With DFT (r2SCAN), we obtain for Hf2Fe2Ge2C (C2/m) a nearest neighbours (Fe–C) of 1.87 Å, a nearest neighbours (Fe–Ge) of 2.38 Å and a nearest neighbours (Hf–C) of 2.38 Å. With DFT (r2SCAN), we obtain for Y4MgAg2Au (R-3m) a nearest neighbours (Y–Au) of 3.00 Å, a nearest neighbours (Y–Ag) of 3.04 Å and a nearest neighbours (Y–Mg) of 3.23 Å. With DFT (r2SCAN), we obtain for Zn3Au (P6_3/mmc, #194) a nearest neighbours (Au–Zn) of 2.52 Å. With DFT (r2SCAN), we obtain for GaInCa2 (Fm-3m, #225) a nearest neighbours (Ca–Ga) of 3.25 Å and a nearest neighbours (Ca–In) of 3.25 Å. With r2SCAN+rVV10, we obtain for SrCaPbBr6 (P42nm) a nearest neighbours (Ca–Br) of 2.88 Å, a nearest neighbours (Pb–Br) of 3.01 Å and a nearest neighbours (Sr–Br) of 3.02 Å. Calculations on C6H18Cl2N2O2Zn (P2_1, #4) with r2SCAN+rVV10 yield a nearest neighbours (H–C) of 1.08 Å, a nearest neighbours (N–O) of 1.39 Å, a nearest neighbours (Zn–O) of 1.96 Å and a nearest neighbours (Zn–Cl) of 2.25 Å. Calculations on ZnAg3Sr (P6_3/mmc, #194) with DFT (r2SCAN) yield a nearest neighbours (Ag–Zn) of 2.64 Å and a nearest neighbours (Sr–Ag) of 3.31 Å. With DFT (r2SCAN), we obtain for In2IrSc3 (Cmmm, #65) a nearest neighbours (Sc–Ir) of 2.72 Å and a nearest neighbours (Sc–In) of 2.92 Å. Calculations on LiTlNpBr5 (C2/c) with r2SCAN+U yield a nearest neighbours (Li–Br) of 2.52 Å, a nearest neighbours (Np–Br) of 2.90 Å and a nearest neighbours (Tl–Br) of 3.31 Å. With r2SCAN+rVV10, we obtain for C8H8ClN3O5Ru (P-1, #2) a nearest neighbours (H–Cl) of 2.31 Å. Calculations on NO2PF6 (Cmmm, #65) with r2SCAN+rVV10 yield a nearest neighbours (N–O) of 1.11 Å and a nearest neighbours (P–F) of 1.61 Å. Calculations on Rh5Mg2ScP2 (P4/mbm, #127) with DFT (r2SCAN) yield a nearest neighbours (Rh–P) of 2.30 Å, a nearest neighbours (Mg–P) of 2.68 Å and a nearest neighbours (Sc–Rh) of 2.74 Å. With DFT (r2SCAN), we obtain for RhMgGd4 (F-43m, #216) a nearest neighbours (Gd–Rh) of 2.84 Å, a nearest neighbours (Mg–Mg) of 3.10 Å and a nearest neighbours (Gd–Mg) of 3.36 Å. With DFT (r2SCAN), we obtain for In4Zr5 (P6_3/mcm, #193) a nearest neighbours (Zr–In) of 2.94 Å and a nearest neighbours (Zr–Zr) of 3.00 Å. With r2SCAN+rVV10, we obtain for AgK2PSe4 (Fddd, #70) a nearest neighbours (P–Se) of 2.22 Å, a nearest neighbours (Ag–Se) of 2.70 Å and a nearest neighbours (K–Se) of 3.31 Å. Calculations on MgY4 (I4/mmm, #139) with DFT (r2SCAN) yield a nearest neighbours (Y–Mg) of 3.33 Å and a nearest neighbours (Y–Y) of 3.54 Å. Calculations on HoCl2F (Immm) with r2SCAN+rVV10 yield a nearest neighbours (Ho–F) of 2.14 Å and a nearest neighbours (Ho–Cl) of 2.64 Å. Calculations on Sr3ScSn12 (P4/mmm) with DFT (r2SCAN) yield a nearest neighbours (Sc–Sn) of 3.23 Å, a nearest neighbours (Sn–Sn) of 3.23 Å and a nearest neighbours (Sr–Sn) of 3.40 Å. Calculations on C5H12CuIN2S (P-1) with r2SCAN+rVV10 yield a nearest neighbours (H–C) of 1.09 Å, a nearest neighbours (N–C) of 1.17 Å, a nearest neighbours (C–S) of 1.65 Å, a nearest neighbours (N–Cu) of 1.92 Å and a nearest neighbours (Cu–I) of 2.62 Å. With DFT (r2SCAN), we obtain for Sr3Zn2Si2 (C2/m) a nearest neighbours (Si–Si) of 2.50 Å, a nearest neighbours (Zn–Si) of 2.52 Å and a nearest neighbours (Sr–Zn) of 3.15 Å. Calculations on Cu4PtY5 (P4/mmm, #123) with DFT (r2SCAN) yield a nearest neighbours (Y–Cu) of 2.99 Å and a nearest neighbours (Y–Pt) of 3.00 Å. Calculations on Tm2SmRb3S6 (C2/m, #12) with r2SCAN+rVV10 yield a nearest neighbours (Tm–S) of 2.73 Å, a nearest neighbours (Sm–S) of 2.80 Å and a nearest neighbours (Rb–S) of 3.25 Å. With DFT (r2SCAN), we obtain for CuNd3SiS7 (P6_3, #173) a nearest neighbours (Si–S) of 2.10 Å, a nearest neighbours (Cu–S) of 2.25 Å and a nearest neighbours (Nd–S) of 2.84 Å. With r2SCAN+rVV10, we obtain for PuRb2CsCl8 (P2/m, #10) a nearest neighbours (Pu–Cl) of 2.59 Å, a nearest neighbours (Cl–Cl) of 2.62 Å, a nearest neighbours (Rb–Cl) of 3.17 Å and a nearest neighbours (Cs–Cl) of 3.45 Å.